Q: What does r²SCAN+U give for Sr₂CoRuO₆ (C2/m, No. 12)?
A: The K0 is 164 GPa.